We ran ωB97M-V/SMD//B3LYP-D4 with no outer waters on aqueous [VO(O2)2(H2O)]⁻ (roughly pentagonal pyramidal, singlet, ligand bound by 4 O; ligand, in any protonation state: peroxide) and found that its energy of the highest occupied molecular orbital is -8.949 eV, its lowest unoccupied MO energy (orbital may be spatially diffuse) is 0.736 eV, its Gibbs energy of solvation in a continuum solvent is -332.5 kJ/mol and its total dipole moment (COM origin) is 9.15 D.